## NbHf3O8 (space group Cmmm), uniaxially strained by +4.5% along [010]
optB88-vdW results
computed band gap E_g: 0.0 eV

## ordered Sn0.5Ge0.1875Si0.3125 (space group Pm)
DFT (PBEsol) results
V/N: 27 Å^3/atom

## Ni2UP2O10 (space group P-1)
DFT (r2SCAN) results
lowest zone-centre optic mode frequency (negative when imaginary): 75.60 1/cm

## Sn4Se3SC4N4F4 (space group Pm), under biaxial strain of +1.5% in the (001) plane
evGW0@r2SCAN results
computed minimum direct band gap: 4.640 eV

## AuSi2 (space group Pbca), sheared by +1.5% between the [100] and [001] axes
DFT (PBEsol) results
strain-induced change in total energy: 0.613 meV per atom
shear stress σ_s: 0.763 GPa

## MnGe4S5 (space group I4), alternating spin-up and spin-down (001) planes
DFT (r2SCAN) results
net magnetization: 0.0 μB per atom

## HfPt2Al (space group Fm-3m)
hybrid DFT (HSE06) results
computed band gap E_g: 0.0 eV

## AlCsS2 (space group R-3m)
DFT (r2SCAN) results
electron band mass: 0.45 mₑ

## MnHg3Se4 (space group P-43m), +1% biaxial strain in the (111) plane
hybrid DFT (HSE06) results
net magnetization: 0.6 μB per atom

## RhPd4Zn5 (space group P4/mmm)
MACE-MPA-0 (machine-learned potential) results
Hill-averaged shear modulus G_H: 40.24 GPa
E_Hill: 109.9 GPa
elastic stiffness constant C11: 156.2 GPa
elastic stiffness constant C12: 125.8 GPa
elastic stiffness constant C13: 127.7 GPa
elastic stiffness constant C33: 151.1 GPa

## Sc4AsSb2Bi (space group P2/m), pressure: 1.5 GPa
DFT (r2SCAN) results
DOS within ~0.2 eV of E_F: 0.143 states/eV per atom

## Al3As2Se (space group P-3m1)
DFT (PBEsol) results
V/N: 19 Å^3/atom

## niobium dioxide (space group I4_1/a)
DFT (r2SCAN) results
ΔE_f: -2.9 eV per atom
lab value: NbO2 (α, I41/a): formation enthalpy = -795.3 kJ/mol (298 K)

## NaCl-type americium phosphide
DFT (LDA) results
DOS within ~0.2 eV of E_F: 1.645 states/eV per atom
avg. Fermi velocity v_F: 1.606 10⁵ m/s
near-E_F spin polarization: 96.53 %
largest local magnetic moment (spin contribution): 5.669 Bohr magnetons

## AlSiO3 (space group P-31m), uniaxially strained by +2% along [1-100]
DFT (PBEsol) results
V/N: 11 Å^3/atom

## CsGeBiI6 (space group P312)
AM05 results
remark: doubtful: it includes the strain energy of another functional's geometry
ΔE_f: -0.8 eV per atom